Simulation summary

| Compound | Theory | Remark | Result | measured |
|---|---|---|---|---|
| tetragonal FePt(100) grown on monoclinic Pt5Se4(001) | r2SCAN+rVV10 | - | work of separation W_sep 2.38 J/m2; smallest cross-interface atomic separation 2.56 angstrom; contact potential Vc -0.633 eV | - |
| R-3m Sb2Te3(0001) on P21/m V2O5(001) | r2SCAN+rVV10 | - | work of separation W_sep 0.405 J/m2; smallest cross-interface atomic separation 2.96 angstrom; interface dipole potential -2.72 eV | - |
| P2/c MgWO4(110) on Fm-3m ZrO2(110) | r2SCAN+rVV10 | - | work of separation W_sep 2.58 J/m2; smallest cross-interface atomic separation 1.98 angstrom; interface dipole potential 1.10 eV | - |
| P42/mnm MgF2(110) on P63mc CdS(10-10) | r2SCAN+rVV10 | - | work of separation W_sep 0.793 J/m2; smallest cross-interface atomic separation 2.29 angstrom; interface dipole potential 0.268 eV | - |
| fcc Pt(111) grown on bcc Nb(100), lattice match 2 | r2SCAN+rVV10 | - | work of separation W_sep 5.39 J/m2; smallest cross-interface atomic separation 2.54 angstrom; contact potential Vc 2.24 eV | - |
| Co(0001) deposited on baddeleyite-type ZrO2(001) | r2SCAN+rVV10 | this method failed a lab check: a work of adhesion's change between two substrates | work of separation W_sep 1.58 J/m2; W_adh (upper limit 2 × metal surface energy) 1.58 J/m2; equilibrium wetting angle θeq 112 degrees | Co on ZrO2: work of adhesion 1.26 J/m² (liquid metal, in Ar + H2, sessile drop contact angle) |
| cubic NaF(100) grown on hexagonal LaBr3(11-20) | r2SCAN+rVV10 | - | work of separation W_sep 0.120 J/m2; smallest cross-interface atomic separation 3.07 angstrom; interface dipole potential 0.0734 eV | - |
| P63mc GaN(11-20) on F-43m ZnS(100) | r2SCAN+rVV10 | - | work of separation W_sep 1.58 J/m2; smallest cross-interface atomic separation 1.93 angstrom; interface dipole potential 0.610 eV | - |